Simulation summary

amorphous HfO2 bearing 6.7 fluorine atoms per square nanometer, Si atom (bonded to 4 F, and to O of the surface) of intact adsorbed SiF4, areal coverage of 0.84 per square nanometer
functional: PBEsol ΔSCF on r2SCAN+rVV10 geometries
remark: its lab check passed, but had no case like this; one small patch, and a learned potential made the glass; the surface is metastable, as it has a lower form; a bond of the surface opens
EB(Si 2p3/2) (adsorbate-free surface E_vac = 0, calibrated to one experimental line): 109.15 eV

amorphous Al2O3 surface at a coverage of 7.2 OH per nm², C atom (in a molecule with no bond to the surface; bonded to H, 2 C and Ru; C-C 1.43 to 1.51 Å, C-Ru 2.24 Å; one of 2 alike) of intact adsorbed tricarbonyl(1,3-cyclohexadiene)ruthenium, areal coverage of 0.90 per square nanometer
functional: r2SCAN ΔSCF on r2SCAN+rVV10 geometries
remark: not checked against measurements; one small patch, and a learned potential made the glass; the surface is metastable, as it has a lower form
core-level C 1s binding-energy shift (relative to C bonded to H, 2 C and Ru in gaseous Ru(chd)(CO)3, C-C 1.43 to 1.51 Å, C-Ru 2.22 Å): -0.25 eV
initial-state part of the C 1s shift (relative to C bonded to H, 2 C and Ru in gaseous Ru(chd)(CO)3, C-C 1.43 to 1.51 Å, C-Ru 2.22 Å): 0.48 eV
final-state (screening) part of the C 1s shift (relative to C bonded to H, 2 C and Ru in gaseous Ru(chd)(CO)3, C-C 1.43 to 1.51 Å, C-Ru 2.22 Å): -0.73 eV

antimonselite (Sb2Se3), Pd substitutional on Sb (PdSb), Wyckoff position 4c, 5-fold coordinated by Se, mean distance 2.84 Å, elemental reservoirs
functional: DFT-HSE06
remark: a hybrid suits this metal reservoir poorly; not checked against measurements
formation energy ΔEf with the Fermi level at the center of the bandgap: 0.34 eV
favored charge state for the Fermi level at the gap center: -1 e
defect formation energy at the valence band maximum (q = +1): 0.29 eV
defect formation energy at the valence band maximum (q = 0): 0.49 eV
defect formation energy at the valence band maximum (q = -1): 1.06 eV
defect formation energy at the valence band maximum (q = -3): 3.32 eV

bare GaN(10-10) surface, Cl atom (in AlCl2; bonded to Al, and to Ga of the surface) of reacted AlCl3 (split into AlCl2 (on Ga and N) and Cl (on Ga)), areal coverage of 1.01 per square nanometer
functional: HSE06 ΔSCF on r2SCAN+rVV10 geometries
remark: its lab check passed, but had no case like this; other products may be lower
EB(Cl 2p3/2) (adsorbate-free surface E_vac = 0, calibrated to one experimental line): 204.56 eV

an intermediate of the gas-phase oxidative addition Rh(EtCp) + PH3 → RhH(EtCp)(PH2), triplet, with both the old and the new bonds
functional: r2SCAN-D4//ωB97X-D3(BJ)
remark: not checked against measurements
relative enthalpy at 298 K (vs. separated reactants): -159.2 kJ mol⁻¹

beta-Ga2O3, P substitutional on O (PO), on O bonded to 3 Ga at 1.91 Å on average, magnetization 0 μB per cell at charge +1 and 1 μB per cell at charge 0, not the lowest-energy form at charge +1
functional: DD-r2SCAN
remark: a lower electronic state was found; one charge is never the lowest (negative U); the host also self-traps holes; such values missed their lab check
vertical photoluminescence energy for hole capture at charge 0: 1.28 eV

reaction Cu(P(CH3)3)(acac)* → Cu(CH3C(O)CHC(CH2)O)(P(CH3)3)* + H* on Al-terminated θ-CuAl2(001) precovered with 1.6 acac per nm², 1.83 nm² cell, acac: acetylacetonate
functional: harmonic transition-state theory on optB88-vdW//rev-vdW-DF2
remark: the same calculation in rev-vdW-DF2 missed its lab check on clean surfaces' barriers; the surface itself rearranges; any barrier to entering the layer is left out; may be too fast, as any rise to the separated fragments isn't counted
log10 of the reactive sticking coefficient at 300 °C, neglecting site blocking by the layer: 0.0

R3m InGaZnO4 with 11.1% of the In atoms replaced by Ce (1.4×10²¹ cm⁻³), layered Ga/Zn ordering, periodically repeated neutral impurities, r2SCAN lattice of the pure host crystal, spin-orbit coupling not included
functional: LAK on r2SCAN geometries
remark: the same calculation in HSE06 missed its lab check; dopant states pin the Fermi level, so the carrier count is an estimate
m_opt,∥c (undoped host, RBA, matched electron concentration): 0.350 m_0
m*_opt ⊥ c (undoped host, rigid bands, same n): 0.348 m_0

P on Ge's site with added H near the interface of pseudomorphic Si0.5Ge0.5 on Si(001), 3.5 Å deep in Si0.5Ge0.5, measured from interface 1
functional: HISS
remark: one site in one model; the passivant doesn't stay bonded at the defect; not checked against measurements
passivation reaction energy Er (products minus reactants) using H2 molecules as the reference, with the Fermi level halfway between the Si0.5Ge0.5 band edges: 1.11 eV

polar orthorhombic (Pca21) HfO2 with Tb on 12.5% of the cation sites and compensating vacancies on 3.12% of the O sites, stress-free, one quasi-random Hf28Tb4O62 cell, uniform polarization reversal with oxygen crossing the cation planes, through Pbcm
functional: r2SCAN+rVV10
remark: this method missed its lab check; real films switch at far lower fields
forward-switching intrinsic Ec, from the steepest gradient of the energy–polarization path: 21.3 MV/cm
ideal coercive field from the steepest point of the switching energy profile, backward: 30.3 MV/cm

F-exchanged α-quartz SiO2(0001) (9.7 geminal silanols per nm², 6.3 OH→F exchanges per nm²), one impact of a neutral 50 eV Ar atom, incident along the normal, aimed at a point 0.1 Å from the highest Si atom, on a line that passes 1.10 Å from F 0.1 Å above the top and 1.50 Å from O 0.4 Å below the top, slab at 0 K
functional: PBEsol on r2SCAN geometries
remark: not checked against measurements; one trajectory, not a mean
ΔE from the pre-impact slab and free projectile to the relaxed slab and everything that left it, at rest: 6.43 eV

reaction Zr(MeCp)* → Zr* + (MeCp)* on Al-terminated D023-ZrAl3(110)
functional: rev-vdW-DF2
remark: this method puts whole depositions too far uphill
reaction energy for separately adsorbed reactants and products: 1.95 eV

a-InGaZnO4 (cooling rate 3 K/ps), O atom (bonded to 1 In, 1 Ga and 1 Zn; 2.60 Å from the defect) at an O vacancy holding two H (charge 0; as two H on metals; the missing O was bonded to 2 In and 2 Zn; nearest metals In at 2.0 Å, Zn at 2.0 Å, Zn at 2.2 Å, In at 2.7 Å and Ga at 3.3 Å)
functional: DFT-r2SCAN
remark: not checked against measurements; a learned potential made the glass; with the core hole its sign may differ
ΔEB(O 1s, initial state) with respect to the pristine-film O average: -0.32 eV
O 1s binding energy shift in the initial-state approximation, relative to the same atom without the defect: -0.03 eV

interstitial oxygen near the SiO2-on-Si0.75Ge0.25(110) interface, Si0.75Ge0.25 strained to Si, 3.3 Å into the amorphous SiO2 from interface 1, bonded to 2 Si at charge 0, bonded to 2 Si at charge -2, Fermi level at the VBM of Si0.75Ge0.25, against O2 molecules
functional: DFT-r2SCAN
remark: one site in one model; its rebonding leaves an atom further out short of a bond; not checked against measurements
defect formation energy in charge state -1: -2.36 eV

H2O2/NH3 oxidation of the Ge-H bond in the germanium cluster model Ge(GeH3)3-H, in water, 3 additional explicit water molecules, 1 M preassociated etchant, single-step oxidation
functional: PBE0-D3(BJ)/SMD//B3LYP-D4
remark: this method missed its lab check; ωB97M-V's barriers for Ge and SiGe are far above those from measured etch rates
free energy of activation ΔG_act (25 °C, max. rise from reactants or any prior minimum): 120.0 kJ mol⁻¹
base-10 logarithm of the per-bond Eyring rate in s⁻¹ at 25 °C and a pre-associated etchant concentration of 1 mol L⁻¹: -8.2

pristine Co(0001), ordered monolayer of the alkyne C8H6 (R-C≡CH → RCC* + ½ H2, R = phenyl), 4.76 × 10¹⁴ molecules/cm², 2 per cell
functional: optB88-vdW on rev-vdW-DF2 geometries
remark: this kind of calculation missed its lab check; such changes were mostly too negative; noisy by about 0.05 eV
work function shift ΔΦ on coating: -1.32 eV

SiH2Cl adsorbed on Ru/Si-terminated CsCl-type RuSi(110) precovered with 3.1 PF3 per nm², slab area 0.97 × 10⁻¹⁴ cm² per cell
functional: r2SCAN+rVV10//rev-vdW-DF2
remark: the same calculation in rev-vdW-DF2 missed its lab check on clean surfaces
formation energy (gas-phase references: SiH4, HCl, H2): -2.16 eV
change in adsorption energy relative to the clean surface (positive = weaker binding): 0.22 eV

CH3OH on the Ru(0001) surface at a trimethylenemethane precoverage of 2.9 nm⁻², 1.02 nm² cell, tmm: trimethylenemethane
functional: rev-vdW-DF2
remark: this method missed its lab check on clean surfaces
adsorption energy E_ads (negative = bound): -0.26 eV

gas-phase oxidative addition TaHCp2 + PH3 → TaH2(PH2)Cp2
functional: ωB97X-D3(BJ)
Hirshfeld charge of the tantalum atom in the product: 0.29 e

β-Si3N4(0001) with surface densities of 6.0 nm⁻² for NH2 and 6.0 nm⁻² for NH, band of the antisymmetric N-H stretch of NH2 bonded to Hf and N (one mode per cell) at the reacting site after the step N-HfCl3* + N2H4 → N-HfCl2(NHNH2)* + HCl (earlier: HfCl4 binds at N-H and loses Cl as HCl), computational cell 1.5 nm² in area
functional: DFT-PBEsol
remark: not checked against measurements; the product may have lower forms; rough, from few k-points
in-plane IR intensity per cell (x + y): 6.4 km/mol

regular O atom (as a self-trapping site) near the interface of amorphous Al2O3 on amorphous InGaZn4O7, site in the amorphous Al2O3 film, 3.0 Å off interface 1, CN = 2 (Al)
functional: HISS
remark: one site in one model; the glass itself may hold the carrier; the same calculation in HSE06 missed its lab check
ε(+1/0) − E_VBM, a-InGaZn4O7: 0.46 eV

amorphous ternary oxide containing gallium and zinc in a mole ratio of 5 to 1, O atom (bonded to 2 Ga and 1 Zn at 1.82 to 1.89 Å), pristine structure from quench run 5
functional: r2SCAN with semicore states
remark: such values missed their lab check; a learned potential made the glass
¹⁷O QCC (C_Q): 5.21 MHz

Si, Pt–Sb defect pair (PtSi–SbSi), lowest-energy structure taken separately for each charge
functional: DFT-HSE06
remark: the spin is unsure
trap level Et − Ev (0/1-): 0.93 eV
pressure derivative of the (0/-1) level position above the valence-band maximum: 0 meV/GPa
∂(E_CBM − ε(0/-1))/∂P: -18 meV/GPa

amorphous SiO2 on amorphous InGaZnO4 (model 2), Si atom (bonded to 3 O at 1.61 to 1.62 Å and 1 N at 1.71 Å; bonded to the added N; 3.3 Å into the amorphous SiO2 from the interface) at an O vacancy with added N (charge 0; spin moment 1 μB; 1.8 Å into the amorphous SiO2 from the interface) in a stack
functional: DFT-HSE06
remark: one small model of the interface
q_Si (IAO, ground state): 1.73 e